Computed values

Calculations on orthorhombic PtSi (space group Pnma) (+2% uniaxial strain along [100]) with PBE yield a density of states within about 0.2 eV of the Fermi level of 0.240 states/eV per atom. With SCAN, we obtain for HfVSi4 (space group No. 38) (shear strain of +6.75% between the [100] and [010] directions) a theoretical band gap of 0.0 eV.